{"compound": "tantalum vanadium iron boride Ta2VFe5B2", "space_group": "P4/mbm", "method": "DFT-r2SCAN", "bulk modulus K [GPa]": 220}
{"compound": "MgMnCu4Zn2", "space_group": "P4/mmm", "method": "DFT-r2SCAN", "bulk modulus K [GPa]": 111}
{"compound": "Ca3Rh4Ga4 intermetallic", "space_group": "I-43m", "method": "DFT-r2SCAN", "bulk modulus K [GPa]": 101}
{"compound": "manganese iron germanide MnFeGe", "space_group": "P-3m1", "method": "DFT-r2SCAN", "bulk modulus K [GPa]": 96}
{"compound": "manganese chromium titanium oxide MnCr2TiO6", "space_group": "R3", "method": "r2SCAN+U", "bulk modulus K [GPa]": 208}
{"compound": "FeCoRhGa intermetallic", "space_group": "F-43m", "method": "DFT-r2SCAN", "bulk modulus K [GPa]": 205}
{"compound": "ν-DyBO3", "space_group": "P-1", "method": "DFT-r2SCAN", "bulk modulus K [GPa]": 113}
{"compound": "Sr2AuGa", "space_group": "Amm2", "method": "DFT-r2SCAN", "bulk modulus K [GPa]": 35}
{"compound": "NaCl-type scandium arsenide", "method": "DFT-r2SCAN", "bulk modulus K [GPa]": 92}
{"compound": "Ti2CrGa intermetallic", "space_group": "P4/mmm", "method": "DFT-r2SCAN", "bulk modulus K [GPa]": 139}
{"compound": "Y4IrCu3 intermetallic", "space_group": "Pmm2", "method": "DFT-r2SCAN", "bulk modulus K [GPa]": 80}
{"compound": "lanthanum magnesium nitride LaMgN3", "space_group": "P-1", "method": "DFT-r2SCAN", "bulk modulus K [GPa]": 86}
{"compound": "manganese ruthenium arsenide MnRuAs", "space_group": "P-62m", "method": "DFT-r2SCAN", "bulk modulus K [GPa]": 172}
{"compound": "VFePd2 intermetallic", "space_group": "P4/mmm", "method": "DFT-r2SCAN", "bulk modulus K [GPa]": 172}
{"compound": "Y2Ni3B6", "space_group": "Cmmm", "method": "DFT-r2SCAN", "bulk modulus K [GPa]": 196}
{"compound": "zinc tantalum oxide ZnTaO3", "space_group": "P-1", "method": "DFT-r2SCAN", "bulk modulus K [GPa]": 161}
{"compound": "CrP4O12", "space_group": "P-1", "method": "r2SCAN+U", "bulk modulus K [GPa]": 32}
{"compound": "CsCl-type ErAu", "method": "DFT-r2SCAN", "bulk modulus K [GPa]": 103}
{"compound": "Y2Cu3AuAl4 intermetallic", "space_group": "P-4m2", "method": "DFT-r2SCAN", "bulk modulus K [GPa]": 103}
{"compound": "Y3P2Te", "space_group": "P-3m1", "method": "DFT-r2SCAN", "bulk modulus K [GPa]": 81}
{"compound": "Zr3GeO", "space_group": "Cmcm", "method": "DFT-r2SCAN", "bulk modulus K [GPa]": 159}
{"compound": "BaLaIr4Ge4", "space_group": "P4/mmm", "method": "DFT-r2SCAN", "bulk modulus K [GPa]": 94}
{"compound": "YTa2Fe2", "space_group": "I4/mmm", "method": "DFT-r2SCAN", "bulk modulus K [GPa]": 123}
{"compound": "Li2Ga", "space_group": "Cmcm", "method": "DFT-r2SCAN", "bulk modulus K [GPa]": 35}